- anti-Ruddlesden–Popper Ca4As2O (space group I4/mmm): r2SCAN+rVV10 K$_0$ 64 GPa
- Bi$_2$S$_6$O$_{21}$(001) surface (space group #2): r2SCAN+rVV10 γ$_{surf}$ 0.22 J/m2
- CaMg (space group Pm-3m): r2SCAN meta-GGA shear modulus of elasticity 14 GPa, Young's modulus (Y) 36 GPa
- orthorhombic zinc silicon nitride (space group #33): r2SCAN meta-GGA volumetric mass density 4.91 g/cm³, cohesive energy 4.90 eV per atom
- palladium silicide (Pd$_9$Si$_2$) (space group #62): r2SCAN meta-GGA K$_0$ 178 GPa
- Er3Ag3Ga8 (space group Immm): r2SCAN meta-GGA (remark: 4f moments left out) total magnetic moment per atom 0.00 μB/atom
- CaAuAs (space group P63/mmc): r2SCAN+rVV10 total magnetic moment per atom 0.00 μB/atom
- C$_3$H$_8$S$_2$ (space group #14): r2SCAN+D4 shear modulus of elasticity 5 GPa, Young's modulus (Y) 13 GPa
- PbBiSe$_2$Br (space group #12): HSE06, with r2SCAN's spin-orbit correction calculated absorber band gap in the cell 1.07 eV
- intermetallic ThSc$_2$(10$\bar{1}$7) surface (space group #166): r2SCAN meta-GGA WF 3.20 eV
- rubidium telluride (Rb$_2$Te$_2$) (space group #189): r2SCAN+rVV10 ΔE$_f$ -1.00 eV per atom
- magnesium vanadium oxide (Mg$_4$VO$_5$) (space group #87): r2SCAN+U+rVV10 ΔE$_f$ -2.86 eV per atom